{"compound": "Ir_Ni defect at a site 2.0 Å under the (111) surface of ferromagnetically ordered Ni", "method": "r2SCAN+rVV10 on rescaled rev-vdW-DF2 geometries", "remark": "the same calculation in rev-vdW-DF2 missed its lab check on pure metals", "substitution energy (Ir taken from solid Ir, Ni returned to ferromagnetic solid Ni) [eV]": 0.16, "segregation energy (from the like site 4.0 Å deep, negative if this site is favored) [eV]": 0.09}